* YReFe₄ intermetallic (space group F4̄3m): BEEF-vdW mean atomic volume 14.3 Å³/atom